Calculated properties

Q: What does mTASK give for In substituting for Sn in Ta2Fe3Sn in P63/mmc (1 in 6)?
A: The maximum site-projected spin moment is 2.704 Bohr magnetons.

Q: What does HISS give for the (110) surface of Rb3CrH6 in Fm-3m (12.3 Å film)?
A: The maximum site-projected spin moment is 2.455 Bohr magnetons.

Task: estimate the r2SCAN+rVV10 result for Hg6Zn11FeSe18 in #157 (remark: doubtful: the moment doesn't fit the electron count, so bands are partly filled on this k-mesh).
Answer: maximum site-projected spin moment 3.487 Bohr magnetons

Q: What does DFT (r2SCAN) give for Ru_Ge in rutile germanium dioxide in #136 (site fraction 1/8) (remark: doubtful: two programs disagree under PBEsol)?
A: The maximum site-projected spin moment is 1.245 Bohr magnetons.

Task: estimate the hybrid DFT (HSE06) result for Cr_Zn in zinc tantalate in #136 (site fraction 1/4) (remark: doubtful: differences from other cells or methods may come from unequal k-meshes, smearings or other settings).
Answer: maximum site-projected spin moment 3.345 Bohr magnetons

Task: estimate the DFT (r2SCAN) result for delafossite SmCuO2(11-20) surface (3.6 Å slab).
Answer: maximum site-projected spin moment 4.929 Bohr magnetons

Task: estimate the DFT (PBEsol) result for SrCa2CuF8 in #2.
Answer: maximum site-projected spin moment 0.708 Bohr magnetons

Task: estimate the DFT (r2SCAN) result for perovskite gadolinium indate(100) surface (8.8 Å slab).
Answer: maximum site-projected spin moment 6.919 Bohr magnetons

Task: estimate the MS-PBEl result for cobalt pyrophosphate in #14 (remark: not the ground state).
Answer: maximum site-projected spin moment 2.734 Bohr magnetons

Q: What does r2SCAN+rVV10 give for MgInVCl6 in P312 (remark: doubtful: the result may have an error that comes from the set-up or the analysis)?
A: The maximum site-projected spin moment is 2.280 Bohr magnetons.

Q: What does DFT-LDA give for LiFeCl4(100) surface in #82 (11.1 Å slab)?
A: The maximum site-projected spin moment is 3.736 Bohr magnetons.

Q: What does DFT (r2SCAN) give for Gd2V2O7 in #2 (remark: not the ground state)?
A: The maximum site-projected spin moment is 6.766 Bohr magnetons.

Q: What does hybrid DFT (HSE06) give for SrRhF6(11-20) surface in #166 (10.8 Å slab)?
A: The maximum site-projected spin moment is 0.687 Bohr magnetons.

Q: What does hybrid DFT (HSE06) give for Sn substituting for As in H6AsNO4 in I-42d (1 in 4) (remark: doubtful: the cell's symmetry or starting geometry may have kept it from a lower structure)?
A: The maximum site-projected spin moment is 0.215 Bohr magnetons.

Task: estimate the PBEsol+SOC result for Sc2VAlO6 in R3.
Answer: maximum site-projected spin moment 1.731 Bohr magnetons and magnitude of the largest atomic orbital magnetic moment 0.063 Bohr magnetons

Task: estimate the vdW-DF2 result for InCrO2 in #166 (remark: doubtful: the moment doesn't fit the electron count, so bands are partly filled on this k-mesh).
Answer: maximum site-projected spin moment 2.770 Bohr magnetons

Task: estimate the DFT (PBEsol) result for ScBiFe2O6 in #38 (remark: not the ground state).
Answer: maximum site-projected spin moment 3.647 Bohr magnetons

Q: What does HISS give for nickel trifluoride(11-20) surface in #148 (7.2 Å slab)?
A: The maximum site-projected spin moment is 0.969 Bohr magnetons.

Task: estimate the DFT (r2SCAN) result for V_Tl[0] in Tl2CuNiF6 in #123 (30-site supercell) (remark: not the ground state).
Answer: maximum site-projected spin moment 1.812 Bohr magnetons

Q: What does MS-PBEl give for Cs2LiFeCl6 in Fm-3m (remark: not the ground state)?
A: The maximum site-projected spin moment is 4.011 Bohr magnetons.

Q: What does optB88-vdW give for CrCoTe2Br2 in #2?
A: The maximum site-projected spin moment is 3.081 Bohr magnetons.

Q: What does DFT (r2SCAN) give for a neutral Sc vacancy (site 4 of 4) in Sc7GaN8 in C2/m (32-atom cell)?
A: The maximum site-projected spin moment is 0.214 Bohr magnetons.

Task: estimate the DFT (r2SCAN) result for SrMoF6(110) surface in #87 (8.7 Å slab).
Answer: maximum site-projected spin moment 1.711 Bohr magnetons

Task: estimate the optB86b-vdW+U result for a sheet of PbMn2Br6 in C2/m (1 layer).
Answer: maximum site-projected spin moment 4.606 Bohr magnetons

Task: estimate the DFT-LDA result for an isolated sheet of MnSn2O2Cl2 in #12 (2-layer stack) (remark: not the ground state).
Answer: maximum site-projected spin moment 4.328 Bohr magnetons

Task: estimate the DFT (PBEsol) result for vanadium substituting for Ni (site 1 of 2) in La438 in #139 (site fraction 1/6) (remark: doubtful: two programs disagree under PBEsol).
Answer: maximum site-projected spin moment 1.198 Bohr magnetons

Task: estimate the AM05 result for V_Al[0] (next to 3 As and 1 P) in ordered In0.4Al0.6P0.2As0.8 in #160 (40-site supercell).
Answer: maximum site-projected spin moment 0.432 Bohr magnetons

Task: estimate the PBEsol+SOC result for NdAl3B4O12 in R32.
Answer: maximum site-projected spin moment 2.772 Bohr magnetons and magnitude of the largest atomic orbital magnetic moment 1.909 Bohr magnetons

Task: estimate the LDA+U result for H4MnO2Cl2 in #12 (remark: not the ground state).
Answer: maximum site-projected spin moment 4.169 Bohr magnetons

Task: estimate the DFT (r2SCAN) result for Bi_V (site 3 of 3) in Ba2V3O9 in #4 (site fraction 1/6) (remark: doubtful).
Answer: maximum site-projected spin moment 0.000 Bohr magnetons

Q: What does r2SCAN+rVV10 give for Cr substituting for Ta in Ta2O5 in Pmmn (12.5% Cr) (remark: doubtful: differences from other cells or methods may come from unequal k-meshes, smearings or other settings)?
A: The maximum site-projected spin moment is 0.943 Bohr magnetons.

Q: What does HISS give for DyTlSe2 in #166?
A: The maximum site-projected spin moment is 4.816 Bohr magnetons.